formula, system, theory, remark, shift in bulk-based ionization potential from the bare-slab value (averaged over both surfaces) [eV]
a free-standing (011) film of 8 cation layers cut from polar orthorhombic (Pca21) HfO2, "polar axis c, with 5 H2O taken up on each face per 37 Å² cell", one-shot HSE06 on r2SCAN+rVV10 orbitals and geometries, not checked against measurements; the bare film is only metastable; some molecules are loosely bound and turn easily; sensitive to the arrangement of H, -0.10
antipolar Pbca Hf0.5Zr0.5O2 (201) slab in vacuum (8 cation layers), "indexing cell: 10.0 × 5.2 × 5.1 Å, cation order: alternating Hf/Zr planes, H2O coverage: 3 per 75 Å² cell on each face", one-shot HSE06 on r2SCAN+rVV10 orbitals and geometries, not checked against measurements; sensitive to the arrangement of H, 0.64
"slab model of the orthorhombic Pca21 ZrO2 (100) surface (free-standing, 6 cation layers)", "P ∥ c, 4 H2O(ads) per face, 26 Å² cell", HSE06 on r2SCAN+rVV10 geometries, not checked against measurements; the bare film is only metastable; some molecules are loosely bound and turn easily; sensitive to the arrangement of H, -1.28